Simulation summary

At the r2SCAN meta-GGA level, a thallium-for-aluminum substitution in Fe₂Al₃Si [Fd3̄m] (1 out of 12) shows a DOS near E_F (about ±0.4 eV) of 0.536 states/eV per atom.
According to DFT (PBEsol), MnCo₆P₄ [P6̄m2] has a DOS near E_F (about ±0.4 eV) of 0.619 states/eV per atom, a spin polarization ratio near the Fermi energy of -27.89 %, a G_Hill of 107.3 GPa, an E_VRH of 280.5 GPa, a C11 of 395.8 GPa and a C12 of 167.7 GPa.
According to DFT (PBEsol), TiCoPtAl [I4̄m2] (remark: doubtful: the average over energy may be far from the value at the Fermi level itself, and can even change the other way) has a DOS near E_F (about ±0.4 eV) of 0.624 states/eV per atom.
At the HSE06 hybrid DFT level, Mn₂ZnC [P6₃/mmc] shows a DOS near E_F (about ±0.4 eV) of 0.297 states/eV per atom, a spin polarization ratio near the Fermi energy of -16.23 % and a max. atomic spin moment m_s of 2.998 μ_B.
According to r2SCAN meta-GGA, Zr₆FeGa₂ [P6̄2m] has a DOS near E_F (about ±0.4 eV) of 1.014 states/eV per atom.
At the HSE06 hybrid DFT level, Ta₂PtGe₂ [C2/m] shows a DOS near E_F (about ±0.4 eV) of 0.222 states/eV per atom.
At the HSE06 hybrid DFT level, CaInGe [P6₃/mmc] shows a DOS near E_F (about ±0.4 eV) of 0.159 states/eV per atom.
At the r2SCAN+rVV10+SOC level, a thallium-for-aluminum substitution in MgV₄AlC₂ [P6̄m2] (1 out of 4) shows a DOS near E_F (about ±0.4 eV) of 0.612 states/eV per atom.
At the HSE06 hybrid DFT level, a neutral titanium interstitial in dititanium carbide [P3̄m1] (27-site supercell) shows a DOS near E_F (about ±0.4 eV) of 0.582 states/eV per atom.
According to HSE12s, a gold-for-platinum substitution in Cr3Si-type Mo₃Pt (1 out of 8) has a DOS near E_F (about ±0.4 eV) of 0.808 states/eV per atom.
At the N12 level, a neutral Fe-on-Ni antisite in MnFe2Ni [P-6m2] (36-atom cell) shows a DOS near E_F (about ±0.4 eV) of 1.772 states/eV per atom, a spin polarization ratio near the Fermi energy of -15.49 %, a net spin magnetic moment per cell of 70.17 μ_B and a max. atomic spin moment m_s of 2.633 μ_B.
According to r2SCAN+rVV10, a germanium-for-oxygen substitution in copper(II) oxide [P4₂/mmc] (1 out of 16) has a DOS near E_F (about ±0.4 eV) of 0.503 states/eV per atom.
According to HSE06 hybrid DFT, RhIn5 [I4/mcm] has a DOS near E_F (about ±0.4 eV) of 0.359 states/eV per atom.
According to DFT (PBEsol), a niobium-for-tantalum substitution in Sr₂TaRuO₆ [Fm3̄m] (1 out of 4) has a DOS near E_F (about ±0.4 eV) of 0.372 states/eV per atom, a spin polarization ratio near the Fermi energy of -28.81 %, a net spin magnetic moment per cell of 3.089 μ_B and a max. atomic spin moment m_s of 0.601 μ_B.
At the DFT (PBEsol) level, W₃P₂N [R32] shows a DOS near E_F (about ±0.4 eV) of 0.543 states/eV per atom, a G_Hill of 98.47 GPa, an E_VRH of 264.8 GPa, a highest zone-center phonon frequency of the computed cell of 440.7 cm⁻¹, a mixing enthalpy with respect to P6̄m2 WN and P6̄m2 WP of 230.7 meV atom⁻¹ and a Poisson's ratio ν_H in the Hill approximation of 0.345.
According to GFN1-xTB (tight binding), an oxygen-for-sulfur substitution in niobium(II) sulfide [P3̄m1] (1 out of 18) (remark: doubtful: it relaxed to a cell whose proportions differ from the given one's by over 8%) has a DOS near E_F (about ±0.4 eV) of 1.665 states/eV per atom.
At the HSE06 hybrid DFT level, a neutral missing strontium atom in Sr₂AuZn₄Sn₃ [P4̄m2] (30-site supercell) shows a DOS near E_F (about ±0.4 eV) of 0.298 states/eV per atom.
At the DFT (PBEsol) level, a neutral interstitial hydrogen atom in Ba₄Se₂IBr [P2/m] (32-site supercell) shows a DOS near E_F (about ±0.4 eV) of 0.412 states/eV per atom.
According to optB88-vdW, a lead-for-antimony substitution in Hf₅GaSb₃ [P6₃/mcm] (1 out of 12) has a DOS near E_F (about ±0.4 eV) of 0.425 states/eV per atom.
At the r2SCAN meta-GGA level, Sc₄Hf₄Co₃IrCu₄ [P4̄3m] shows a DOS near E_F (about ±0.4 eV) of 0.668 states/eV per atom.
At the BEEF-vdW level, Sr₂IrPt₃Al₄ [C222] shows a DOS near E_F (about ±0.4 eV) of 0.469 states/eV per atom.
At the DFT (PBEsol) level, an arsenic-for-antimony substitution in Hf₄AlC₂Sb [P6̄m2] (1 out of 4) shows a DOS near E_F (about ±0.4 eV) of 0.368 states/eV per atom.
At the r2SCAN meta-GGA level, an indium-for-palladium substitution in BaPdGa₆ [P4/mmm] (1 out of 4) shows a DOS near E_F (about ±0.4 eV) of 0.289 states/eV per atom.
At the HISS level, a substitutional chromium impurity in α-elemental tin [Fd3̄m] (1 out of 32) shows a DOS near E_F (about ±0.4 eV) of 0.128 states/eV per atom and a max. atomic spin moment m_s of 3.992 μ_B.